{"formula": "CH4 on β-Si3N4(0001) with surface coverages of 6.0 OH/nm² and 6.0 NH/nm²", "case": "molecular adsorbate, areal density 0.67 nm⁻²", "xc": "RPBE-D3//r2SCAN+rVV10", "remark": "not checked against measurements; the surface is metastable, as it has a lower form", "binding energy to the surface (negative if bound) [eV]": -0.16}
{"formula": "the reaction RuO3* → RuO2* + O* on Ru(10-15)", "xc": "r2SCAN+rVV10//rev-vdW-DF2", "remark": "this method puts whole depositions too far uphill", "ΔrE for separately adsorbed species [eV]": -1.10}
{"formula": "4H-SiC", "sg": "P63mc", "case": "molybdenum at an interstitial site, charge-state-specific ground-state geometry", "xc": "DD-r2SCAN", "remark": "not checked against measurements", "lowest principal value of the force dipole tensor at defect charge q = +1, Fermi level at the top of the valence band (positive when it dilates the crystal) [eV]": 11.8, "middle eigenvalue of the elastic dipole tensor, charge state +1, EF at the valence band maximum (positive for lattice expansion) [eV]": 26.7, "elastic dipole tensor, max. principal value (q = +1, EF at VBM, > 0 for expansion) [eV]": 26.7}
{"formula": "GaN", "sg": "P63mc", "case": "wurtzite, uniaxial compression along [10-10], all other stress components relaxed", "xc": "r²SCAN", "ΔV/V0 at a compressive strain of 12% [%]": -5.9, "ΔV/V0 at a compressive strain of 14% [%]": -6.8, "ΔV/V0 at a compressive strain of 16% [%]": -7.7, "ΔV/V0 at a compressive strain of 17% [%]": -8.1}
{"formula": "wurtzite AlN with In on 33.3% of the cation sites", "case": "(0001) film at +3% biaxial strain, one quasi-random Al32In16N48 cell, uniform polarization reversal through the layered hexagonal structure", "xc": "r2SCAN+rVV10", "saddle-point volume per cation site [Å³]": 22.45, "axial ratio c/a at the transition state": 1.393, "theoretical band gap Eg (at the transition state) [eV]": 2.0}
{"formula": "gas-phase dissociation MoCp(CO)3 → MoCp(CO)2 + CO", "xc": "B2GP-PLYP-D3(BJ)//ωB97X-D3(BJ)", "remark": "not checked against measurements", "BDE(0 K) [eV]": 2.20}
{"formula": "InP:Ge (F-43m, N_Ge = 6.1×10²⁰ cm⁻³, 3.12% of P sites)", "case": "neutral dopant repeated periodically, cell clamped at the dopant-free r2SCAN+rVV10 lattice, SO coupling ignored", "xc": "LAK on r2SCAN geometries", "remark": "not checked against measurements; the mass is rough, as the band is strongly mixed", "band velocity at EF normalised to the undoped value after correction for band folding by the dopant array": 0.98}
{"formula": "HfO2/SiO2 (both amorphous) between (001)-oriented TiN electrodes with O added at an areal density of 1.7 nm⁻²", "case": "Hf atom (bonded to 5 O at 2.02 to 2.19 Å, 1 F at 2.14 Å and 1 N at 2.19 Å; bonded to the added F; 2.2 Å into the amorphous HfO2 from the electrode's outer plane) at interstitial F (1.8 Å into the amorphous HfO2 from the electrode's outer plane) in a stack", "xc": "r²SCAN", "remark": "one small model of the interface; includes a wider rearrangement of the stack", "hafnium net charge from Bader partitioning of the ground-state density [e]": 2.66, "electron gain on the core-hole atom in bands within about 1 eV of the Fermi level": 0.49}
{"formula": "Hf(NEtMe)4 adsorbed on amorphous SiO2 with 4.1 OH per nm²", "case": "molecular adsorbate, areal density 0.69 nm⁻²", "xc": "r2SCAN+rVV10", "remark": "one small patch, and a learned potential made the glass; the surface is metastable, as it has a lower form; at best metastable, as a reacted form is lower in r2SCAN+rVV10", "shortest bond from adsorbate Hf to surface O [Å]": 2.25, "shortest bond from adsorbate N to surface Si [Å]": 1.86, "maximum change in Hf–N bond length upon adsorption [Å]": 0.264, "maximum change in C–N bond length upon adsorption [Å]": 0.053, "maximum change in C–H bond length upon adsorption [Å]": -0.012}
{"formula": "amorphous Al2SiO5 network", "case": "reaction Al-O + HF → Al-F + H-O of one molecule with one Al-O bond, one site selected for low TS energy, d(Al–O) = 1.72 Å, ∠Al–O–Si = 156°, attacked Al with 4 O neighbors, leaving O with 1 Si and 1 Al", "xc": "r2SCAN+rVV10", "remark": "this method missed its lab check on reaction energies; a learned potential made the glass; other bonds change too; the search is unsure in glasses with a metal; the molecule splits at another bond first; the attacked bond doesn't fully break", "energy of the product minus that of the free molecule plus the empty glass [eV]": -1.52}
{"formula": "a-InGaZnO (In:Ga:Zn = 1:3:2)", "case": "O vacancy holding one H (charge 0; as H on metal; the missing O was bonded to 2 Ga and 1 Zn; nearest metals Ga at 1.6 Å, Ga at 1.9 Å, Zn at 2.2 Å, Ga at 3.2 Å and Ga at 3.3 Å)", "xc": "HSE06 on r2SCAN geometries", "remark": "not checked against measurements; a learned potential made the glass; this form is never the stable one in HSE06", "root-mean-square width of the entire electron spin resonance spectrum arising from indium, gallium and hydrogen hyperfine interactions [mT]": 89.0, "root-mean-square width of the entire electron spin resonance spectrum arising from indium, gallium and hydrogen hyperfine interactions (neglecting the nucleus that broadens it most) [mT]": 9.2, "unpaired-spin participation ratio relative to the cell size (about 170 atoms)": 0.035}
{"formula": "the gas-phase dissociative ionization e⁻ + ZrO(OH)2 → ZrO(OH) + OH⁺ + 2 e⁻", "xc": "CCSD(T)//ωB97X-D3(BJ)", "remark": "not checked against measurements", "Eth (thermochemical, 0 K) [eV]": 18.19}
{"formula": "an adlayer of atomic O on Si-terminated hexagonal MoSi2(10-11)", "case": "1.07 nm² cell", "xc": "r2SCAN+rVV10//rev-vdW-DF2", "remark": "not checked against measurements; the surface itself rearranges; at best metastable in rev-vdW-DF2", "integral formation energy per adsorbate at 20.6 nm⁻², referred to gaseous O2 [eV]": -3.73}
{"formula": "Si(111), with one H on each top Si atom, after adsorbing 5.2 HCl per nm²", "case": "1.15 nm² cell", "xc": "HSE06//r2SCAN+rVV10", "remark": "a rebuilt layer, which a real surface needn't reach; r2SCAN+rVV10 missed its lab check on level shifts", "modification-induced vacuum level shift, measured against the potential deep inside the slab [eV]": 0.68}
{"formula": "gas-phase dissociative electron attachment e⁻ + InMe(NMe2) → InMe + NMe2⁻", "xc": "PBE0-D3(BJ)//ωB97X-D3(BJ)", "remark": "not checked against measurements", "Eth (thermochemical, 0 K) [eV]": 0.62}
{"formula": "LaRu4Sb12", "sg": "Im-3", "case": "r2SCAN structure", "xc": "r2SCAN+SOC + Boltzmann transport with a constant mean free path", "remark": "the same calculation in r2SCAN missed its lab check", "Hall carrier density at 295 K from the absolute value of the average Hall coefficient [×10²² cm⁻³]": 0.448, "carrier Hall mobility normalised to a mean free path of 1 nm at 295 K [cm2/V·s]": 3.59}
{"formula": "alpha-Al2O3", "case": "silicon-carbon pair (Si_Al–C_Al), charge +2, C3 symmetry, local vibrational mode: the highest of 2, 2-fold degenerate", "xc": "r²SCAN", "fraction of the mode's kinetic energy localized on the defect's C atom": 0.75, "highest single-atom kinetic energy fraction of the mode among 3 O neighbors at 1.30 Å from the defect C atom": 0.07, "kinetic energy distribution (KED) fraction for the 2nd most contributing of 3 O atoms located 1.30 Å from the defect C": 0.07, "fraction of the mode's kinetic energy on an O atom 1.30 Å from the defect's C (3rd largest fraction among 3 such atoms)": 0.07}
{"formula": "Cl on O's site in amorphous InGaZnO4 (cooled at 270 K/ps)", "case": "charge +1, as a chloride ion, with Cl bonded to Ga at 2.21 Å, Ga at 2.29 Å, Zn at 2.81 Å, In at 2.97 Å", "xc": "r²SCAN", "remark": "a learned potential made the glass", "ω_max of the defect (harmonic, host fixed) [cm⁻¹]": 357, "q_Bader of that Cl [e]": -0.62}
{"formula": "polar orthorhombic (Pca21) HfO2 with La on 6.25% of the cation sites and Nb on 6.25% of the cation sites", "case": "stress-free, one quasi-random Hf28La2Nb2O64 cell, uniform polarization reversal with the polar and spacer layers swapping roles", "xc": "HSE06 on r2SCAN+rVV10 geometries", "remark": "another path to the same state is lower", "theoretical band gap Eg (at the transition state) [eV]": 5.0}
{"formula": "gaseous GeCl3(NH2)", "case": "name: aminotrichlorogermane", "xc": "ωB97M-V//ωB97X-D3(BJ)", "Cl(3p) character of the attached electron's orbital at the anion's equilibrium geometry [%]": 45, "Ge(4s) character of the attached electron's orbital at the anion's equilibrium geometry [%]": 28, "Ge(4p) character of the attached electron's orbital at the anion's equilibrium geometry [%]": 18, "root-mean-square radius of the excess electron's orbital at the optimized anion geometry [Å]": 2.2}
{"formula": "Ru(0001) (clean) vs. a-Ta2O5 (4.7 OH nm⁻²)", "case": "initial uptake of tricarbonyl(trimethylenemethane)ruthenium with no inhibitor, P_prec = 10 Pa", "xc": "transition-state theory on r2SCAN+rVV10 (no better than guessing on published processes)", "remark": "this method missed its lab check on sticking probabilities; first steps on ideal surfaces, not a film's selectivity; one patch of a glass that a learned potential made; the limits are for a further step that takes 1 s or no time; the slab has a lower form; this approach missed its lab check on selectivity; uptake on Ru(0001) may be too high; uptake on Ta2O5 may be too low", "lower limit of log10 of the uptake-rate ratio Ru(0001)/Ta2O5 at 150 °C": 7.5, "lower limit of log10 of the uptake-rate ratio Ru(0001)/Ta2O5 at 250 °C": 7.0, "lower limit of log10 of the uptake-rate ratio Ru(0001)/Ta2O5 at 350 °C": 6.6, "upper end of the range of log10(rate on Ru(0001) / rate on Ta2O5) for uptake at 150 °C": 8.7, "upper end of the range of log10(rate on Ru(0001) / rate on Ta2O5) for uptake at 250 °C": 10.5, "upper end of the range of log10(rate on Ru(0001) / rate on Ta2O5) for uptake at 350 °C": 11.0}
{"formula": "BaPtP", "sg": "P213", "case": "r2SCAN structure", "xc": "GGA-PBEsol", "⟨vF⟩ [×10⁵ m/s]": 3.00}
{"formula": "tetragonal Hf0.5Zr0.5O2 in P42/nmc with V at 12.5% of the cation sites and cation vacancies at 3.12% of the cation sites for charge neutrality", "case": "fully relaxed Zr14Hf13V4O64 supercell, one special quasi-random structure", "xc": "r2SCAN+rVV10", "remark": "the tetragonal cell is distorted, and is tetragonal only on average", "density (ρ) [g/cm3]": 7.486, "effective polar-mode frequency [cm⁻¹]": 273}
{"formula": "gas-phase atomization of CrS to Cr + S", "xc": "CCSD(T)//ωB97X-D3(BJ)", "remark": "not checked against measurements", "BDE(0 K) [eV]": 3.16}